| Crystal | Space group | Case | Functional | Remark | Ni defect site moment along the supercell's total magnetic moment [μB] |
|---|---|---|---|---|---|
| IrAl | Pm3̄m | nickel-for-iridium substitution (Ni(Ir)) | RPBE | it's magnetic in only some functionals | 0.00 |